MVS gives the (11-20) face of CaHgBr2 [R-3m, no. 166] (10.4 Å film) a computed minimum vertical band gap of 2.628 eV.
HISS predicts that the (010) face of BaAg2Te2 [Pnma, no. 62] (6.9 Å film) (remark: doubtful: it includes the strain energy of another functional's geometry) has a surface energy σ of 0.5 J m-2.
r2SCAN+D3(BJ)-ATM predicts that the (001) face of VNbO4 [I4_1/a, no. 88] (10.1 Å film) (remark: doubtful: the cells may differ in a second way, such as a distortion that only some of them made, so their differences needn't come from the stated change) has a surface energy σ of 0.6 J m-2.
HISS predicts that the (010) face of Cd3Se2Te [Imm2, no. 44] (13.2 Å film) has an E_vac − E_VBM of 6.1 eV.
GGA-PBEsol gives the (100) face of MgZn5O6 [C2/m, no. 12] (19.1 Å film) a CBM depth below vacuum of 4.1 eV.
MS-B86bl predicts that the (10-11) face of AgCu8 [R-3, no. 148] (7.6 Å film) has a computed band gap of 0.0 eV.
PBEsol+D3(BJ) gives the point defect K(Ba) in BaAl4 [I4/mmm, no. 139] (20% K) an average DOS within approximately ±0.4 eV of the Fermi level of 0.264 states/eV per atom.
LAK predicts that a neutral Rh vacancy (site 3 of 3) in Rh5PtAl6 [Cmmm] (36-atom cell) has an average DOS within approximately ±0.4 eV of the Fermi level of 0.293 states/eV per atom.
r2SCAN+D3(BJ) predicts that the (010) face of NbVO5 [P2_1/m, no. 11] (5.5 Å film) has a CBM depth below vacuum of 4.9 eV.
HSE gives Co substituting for Ru in La3Ru [Pnma] (1 in 8) a substitution energy of 1.4 eV.
HSE predicts that the point defect V(S)× (2-fold site) in PtGeS2Se [C2/m, no. 12] (30-atom cell) has a computed HOMO-LUMO gap of 0.896 eV.
HSE gives Cd4MnSe4Te [I-4] a lattice parameter a of 9.773 Å and a c of 6.180 Å.
HSE predicts that Hg3Zn5S6Se2 [P3m1, no. 156] has a computed largest spacing between adjacent energy levels near the Fermi level of 0.702 eV and a computed HOMO-LUMO gap of 0.702 eV.
DFT-LDA gives L21 FeCo2Ge an average DOS within approximately ±0.4 eV of the Fermi level of 1.285 states/eV per atom and a largest local magnetic moment (spin contribution) of 2.661 μ_B.
GGA-PBEsol predicts that the (10-10) face of MnIr3Al2 [P-3m1, no. 164] (14.7 Å film) has a ⟨d_NN⟩ of 2.523 Å, a z_max − z_min of the slab's atomic positions of 13.33 Å and a minimum distance between any two atoms of 2.403 Å.
r²SCAN gives the (100) surface of MgNb2Ir2 [P4/mbm] (3.8 Å film) an average DOS within approximately ±0.2 eV of the Fermi level of 1.363 states/eV per atom.
HSE gives Ti3Ta2NbRu6 [I4/mmm] an average DOS within approximately ±0.4 eV of the Fermi level of 0.707 states/eV per atom.
rev-vdW-DF2 predicts that the (110) face of ZnAl [P4/mmm, no. 123] (11.9 Å film) (remark: doubtful: it includes the strain energy of another functional's geometry) has a surface energy σ of 1.0 J m-2.
PBEsol+SOC gives B2 PdCu [Pm-3m, no. 221] an average DOS within approximately ±0.4 eV of the Fermi level of 1.149 states/eV per atom.
HSE predicts that the point defect Br(Se) (next to 4 Ca) in BaCa2MgSe4 [Cmcm, no. 63] (1 in 16) (remark: doubtful: it includes the strain energy of another functional's geometry) has a substitution energy of 0.9 eV.
r2SCAN+SOC gives the point defect V(Ba)× in BaLaTe2 [R3m, no. 160] (28-atom cell, from the pure elements) (remark: doubtful: it includes the strain energy of another functional's geometry) an E_form of 1.7 eV.
HSE gives LaIrAl6 [P4/mmm, no. 123] an average DOS within approximately ±0.4 eV of the Fermi level of 0.265 states/eV per atom.
r²SCAN predicts that the (11-20) face of V4AuAlC2 [P-6m2, no. 187] (4.3 Å film) has a surface energy σ of 2.6 J m-2.
GGA-PBEsol predicts that NaAg3TiSe4 [P-43m, no. 215] has a computed largest spacing between adjacent energy levels near the Fermi level of 1.169 eV and a computed HOMO-LUMO gap of 1.169 eV.